Computed values

| compound | space group | system | method | remark | result | measured |
|---|---|---|---|---|---|---|
| Mo2SSe7Ta2 | P3m1, no. 156 | neutral missing Mo atom (site 1 of 2), 36-atom cell, from the pure elements | MACE-MPA-0 (machine-learned potential) | doubtful: it includes the strain energy of another functional's geometry | E_f 3.77 eV | - |
| PbSe2Sn | P4/mmm, no. 123 | - | LDA | - | enthalpy of mixing ΔH_mix from the Fm-3m end members PbSe and SnSe 3.704 meV per atom | - |
| NbW(1 0 0) | Cmmm, no. 65 | 11.2 Å film | MACE-MPA-0 (machine-learned potential) | - | E_surf 2.98 J/m^2 | - |
| Cs2I6Pt | Fm-3m, no. 225 | Te atom occupying an I lattice site, 16.7% Te | HSE06 | - | calculated HOMO-LUMO energy gap ΔE_HL 0.000 eV; M_tot per cell 1 Bohr magnetons; highest spin moment of any atom 0.494 Bohr magnetons | - |
| CdS2Se2Zn3 | P3m1, no. 156 | - | GGA-PBE | - | a-axis length 4.031 Å; cell length c 13.26 Å | - |
| Bi4Se3Te3 | R-3m, no. 166 | - | PBE+D3(BJ) | - | density 7.854 g cm⁻³; mean nearest-neighbour (NN) spacing 3.004 Å; a-axis length 4.271 Å; cell length c 58.45 Å; average distance d_avg from Te to the 3 nearest atoms 3.101 Å; average distance d_avg from Se to the 3 nearest atoms 2.956 Å | - |
| IrRu3(1 0 0) | Imm2, no. 44 | 5.4 Å film | GGA-PBEsol | - | workfunction 4.70 eV | - |
| Al2Li3 | R-3m, no. 166 | Cd atom occupying an Al lattice site, under +1% of biaxial strain in the (0001) plane ({111} on the underlying cubic axes), 1 in 14 | GGA-PBEsol | - | a-axis length 4.486 Å; cell length c 14.06 Å; average of the 14 shortest interatomic distances from the doping site 2.956 Å; relative change in mean atomic volume -0.210 % | - |
| Li2NbO6Ta(0 1 0) | Amm2, no. 38 | 13.1 Å film | GGA-PBE | doubtful: it includes the strain energy of another functional's geometry | E_surf 0.20 J/m^2 | - |
| GeMgO6Si2 | R3, no. 146 | freestanding sheet, 2 layers | MS2 | doubtful | conduction band minimum below the vacuum level 0.77 eV | - |
| Bi2S3 | R-3m, no. 166 | freestanding sheet, 2 layers | PBE+D3(BJ) | - | cleavage energy 0.35 J/m^2 | - |
| Al12MoWZr2 | Pmmm, no. 47 | - | LAK | - | calculated bandgap energy 0.00 eV | - |
| CNTi2 | C2/m, no. 12 | - | GGA-PBEsol | - | a-axis length 9.959 Å; b-axis lattice constant 3.004 Å; cell length c 5.204 Å; density 5.276 g cm⁻³; mean nearest-neighbour (NN) spacing 2.116 Å; conventional unit cell angle β 100.1 ° | - |
| C2SiTa | P3m1, no. 156 | Ti atom occupying a Ta lattice site (site 1 of 2), under +1.5% of biaxial strain in the (0001) plane (on the ordered crystal's own axes), 1 in 8 | GGA-PBE | - | a-axis length 3.270 Å; cell length c 10.86 Å; average of the 4 shortest interatomic distances from the doping site 2.072 Å; relative change in mean atomic volume -0.403 % | - |
| MoW4 | R-3m, no. 166 | - | r²SCAN | - | D(E) averaged from about 0.2 eV below to about 0.2 eV above E_F 0.414 states/eV per atom | - |
| C2Si(11-20) | P-3m1, no. 164 | 8.7 Å film | PET-MAD-S 1.6 (machine-learned potential) | - | E_surf 1.80 J/m^2 | - |
| Cl4Hf3N4Zr | Cm, no. 8 | freestanding sheet, 2 layers | PBE+D3(BJ) | - | hole effective mass m_h* harmonically averaged over directions 2.352 mₑ | - |
| Ge2S4Se4SiSn | Pm, no. 6 | neutral antisite Sn on the S sublattice (next to 2 Ge and 1 Si), 24-atom cell | r²SCAN+D3(BJ) | - | D(E) averaged from about 0.4 eV below to about 0.4 eV above E_F 0.209 states/eV per atom | - |
| BiSbTe3 | - | sheet | HSE06 | - | valence band maximum below the vacuum level 5.40 eV | - |
| KBBF (BBe2F2KO3) | - | neutral missing B atom, 36-atom cell | revPBE | - | M_tot per cell 3 Bohr magnetons; highest spin moment of any atom 0.515 Bohr magnetons | - |
| AgAlCoPt(1 1 0) | F-43m, no. 216 | 6.4 Å film | GGA-PBEsol | - | workfunction 4.89 eV | - |
| anatase-type ZrO2 | I41/amd | (001) surface, 16.2 Å film | GGA-PBE | - | conduction band minimum below the vacuum level 2.84 eV | ZrO2 (phase not stated): electron affinity = 2.4 eV |
| TiTaSi2 | R-3m | (11-20) surface, 7.2 Å film | GGA-PBE | - | D(E) averaged from about 0.2 eV below to about 0.2 eV above E_F 0.784 states/eV per atom | - |
| tetragonal CsAuCl3 perovskite | I4/mmm | neutral Cl interstitial, 30-atom cell, from the pure elements | PET-OMat-S+D3(BJ) (machine-learned potential) | - | E_f -0.02 eV | - |
| GaSb | P3m1, no. 156 | Pb atom occupying a Ga lattice site, 1 in 18 | PBE+D3 | - | calculated HOMO-LUMO energy gap ΔE_HL 0.000 eV | - |
| Bi2Sb2SeTe5 | Pm, no. 6 | freestanding sheet, 2 layers | HSE06@PBE | - | calculated minimum direct band gap 0.775 eV | - |
| InAlPSb | P3m1 | (11-20) surface, 4.3 Å film | GGA-PBEsol | - | valence band maximum below the vacuum level 5.37 eV | - |
| alpha-quartz SiO2 | P3121 | neutral Li interstitial, 27-atom cell | GGA-PBEsol | - | largest host-atom relaxation distance 0.174 Å | - |
| HfTe2 | P-3m1, no. 164 | neutral Li in an interstitial position, under +1.2% of biaxial strain in the (0001) plane, 27-atom cell, Te-rich | vdW-DF2 | doubtful: it includes the strain energy of another functional's geometry | E_f -0.62 eV | - |
| E-phase NiSiTi | - | Ga atom occupying a Si lattice site, 25% Ga | GGA-PBEsol | - | D(E) averaged from about 0.4 eV below to about 0.4 eV above E_F 0.637 states/eV per atom | - |
| Be2CaGe2(1 0 0) | P4/nmm, no. 129 | 3.9 Å film | WC | - | workfunction 3.78 eV | - |
| CdH4O4Zn | P2/m, no. 10 | freestanding sheet, 1 layer | r²SCAN+D3(BJ) | - | conduction band minimum below the vacuum level 1.46 eV | - |